ordered In0.5Ga0.5S (space group P-6m2, No. 187) by PBE+D3(BJ) => average volume per atom 23.7 Å3/atom
Ba2TiSnO6 (space group P4/mmm, No. 123), [001] axis strained uniaxially by +2% by MACE-MPA-0 (machine-learned potential) => strain energy 3.271 meV per atom, uniaxial tensile stress (negative in compression) 3.702 GPa